With GGA-PBEsol, we obtain for Zr2CrMnCo2 [Cmcm] (-1.5% biaxial strain in the (100) plane) (remark: doubtful) a DOS near EF (about ±0.4 eV) of 1.197 states/eV per atom, a spin polarization ratio near the Fermi energy of -5.18 %, a maximum spin magnetic moment on a single atom of 1.379 μB, a strain energy of 7.142 meV atom⁻¹ and a mean in-plane normal stress in the tension-positive convention of -5.666 GPa. With WC, we obtain for monoclinic AgB2Ba2O6 [No. 12] a DOS near EF (about ±0.4 eV) of 0.117 states/eV per atom. With HSE, we obtain for rhombohedral HfNb3O8 [No. 166] (+1% biaxial strain in the (0001) plane) a DOS near EF (about ±0.4 eV) of 0.422 states/eV per atom. With GGA-PBEsol, we obtain for HfZr2CrC4 [P1] (P1 order) a DOS near EF (about ±0.4 eV) of 0.366 states/eV per atom, a spin polarization ratio near the Fermi energy of 24.56 %, a maximum spin magnetic moment on a single atom of 1.280 μB and a total energy with respect to the C2/m-ordered phase of 36.19 meV atom⁻¹. With BEEF-vdW, we obtain for trigonal Ba3Fe2O9Sc [No. 164] a DOS near EF (about ±0.4 eV) of 0.279 states/eV per atom, a spin polarization ratio near the Fermi energy of 3.46 % and a maximum spin magnetic moment on a single atom of 2.719 μB. With optB88-vdW, we obtain for tetragonal AgMn3Ti8 [No. 123] a DOS near EF (about ±0.4 eV) of 1.190 states/eV per atom. Calculations on orthorhombic AlPt2 [No. 51] (+3% biaxial strain in the (001) plane) with HSE yield a DOS near EF (about ±0.4 eV) of 0.185 states/eV per atom. With GGA-PBEsol, we obtain for tetragonal Cs2H5Ni [No. 123] a DOS near EF (about ±0.4 eV) of 0.113 states/eV per atom, a polycrystalline shear modulus in the Voigt-Reuss-Hill approximation of 13.46 GPa, a VRH Young's modulus of 33.18 GPa, an elastic constant C11 of 45.07 GPa, an elastic constant C12 of 2.12 GPa and an elastic constant C13 of 12.63 GPa. With GGA-PBEsol, we obtain for monoclinic CdSn2Te3 [No. 15] (on the lattice of Sn2GeTe3) a DOS near EF (about ±0.4 eV) of 0.220 states/eV per atom. Calculations on orthorhombic Al2CoCu2Nb [No. 51] (on the lattice of NbRu2CoAl2) with HSE yield a DOS near EF (about ±0.4 eV) of 0.375 states/eV per atom, a spin polarization ratio near the Fermi energy of -3.38 % and a maximum spin magnetic moment on a single atom of 1.373 μB. Calculations on trigonal C8HfSi3W4 [No. 156] (+3% biaxial strain in the (0001) plane) with r²SCAN yield a DOS near EF (about ±0.4 eV) of 0.455 states/eV per atom, a strain energy of 25.61 meV atom⁻¹ and a mean in-plane normal stress in the tension-positive convention of 10.55 GPa. With SCAN, we obtain for tetragonal Ca3Fe2I2O5 [No. 139] a DOS near EF (about ±0.4 eV) of 0.187 states/eV per atom, a spin polarization ratio near the Fermi energy of -57.46 % and a maximum spin magnetic moment on a single atom of 3.973 μB. Calculations on trigonal As2Sb2TiZr3 [No. 164] (P3m1 order with 5% unlike pairs) with GGA-PBEsol (remark: doubtful: a label or description may not fit the structure that was computed) yield a DOS near EF (about ±0.4 eV) of 0.364 states/eV per atom and an energy measured from that of the P3m1 ordering with an unlike-pair fraction of 20% of 2.648 meV atom⁻¹. Calculations on Ge2C [C2221] with GGA-PBEsol yield a DOS near EF (about ±0.4 eV) of 0.091 states/eV per atom, a polycrystalline shear modulus in the Voigt-Reuss-Hill approximation of 82.59 GPa, a VRH Young's modulus of 198.5 GPa, a Poisson's ratio (Voigt–Reuss–Hill average) of 0.202, a polycrystalline P-wave velocity of 6.006 km s⁻¹ and a transverse acoustic velocity vT in polycrystalline form of 3.671 km s⁻¹. Calculations on trigonal N4TaTi7 [No. 156] with r2SCAN+SOC yield a DOS near EF (about ±0.4 eV) of 0.648 states/eV per atom. With r²SCAN, we obtain for trigonal C6CrNb2Ta3 [No. 156] (-4.5% uniaxial strain along [1-100]) a DOS near EF (about ±0.4 eV) of 0.312 states/eV per atom, a spin polarization ratio near the Fermi energy of 3.59 % and a maximum spin magnetic moment on a single atom of 2.105 μB. With BEEF-vdW, we obtain for rhombohedral CeIr3 [No. 166] a DOS near EF (about ±0.4 eV) of 1.909 states/eV per atom. Calculations on tetragonal CoIr2W [No. 139] (spins up-down-up-down) with GGA-PBEsol yield a DOS near EF (about ±0.4 eV) of 1.050 states/eV per atom. Calculations on rhombohedral InSb3Te6 [No. 166] (R-3m order with 0% unlike pairs) with N12 yield a DOS near EF (about ±0.4 eV) of 0.259 states/eV per atom. With MS-B86bl, we obtain for rhombohedral Al3As4In5N4 [No. 160] (on the lattice of Ga5Al3N4As4) a DOS near EF (about ±0.4 eV) of 0.085 states/eV per atom. Calculations on tetragonal PdRu3Sc4 [No. 141] with r²SCAN yield a DOS near EF (about ±0.4 eV) of 0.543 states/eV per atom. Calculations on BaFePtP2 [F222] with r²SCAN yield a DOS near EF (about ±0.4 eV) of 0.530 states/eV per atom, a polycrystalline shear modulus in the Voigt-Reuss-Hill approximation of 37.26 GPa, a VRH Young's modulus of 95.96 GPa, a highest Γ-point phonon frequency of the simulation cell of 377.1 1/cm, a maximum spin magnetic moment on a single atom of 2.624 μB and a Poisson's ratio (Voigt–Reuss–Hill average) of 0.287. With GGA-PBEsol, we obtain for trigonal CoCuIrRh [No. 156] (spins up-up-down-down) a DOS near EF (about ±0.4 eV) of 1.470 states/eV per atom and a maximum spin magnetic moment on a single atom of 1.370 μB. Calculations on orthorhombic Co6TaTi5 [No. 65] (at 10 GPa) with PBEsol+SOC yield a DOS near EF (about ±0.4 eV) of 1.227 states/eV per atom, a maximum spin magnetic moment on a single atom of 0.461 μB and a maximum on-site orbital magnetic moment (absolute value) of 0.027 μB.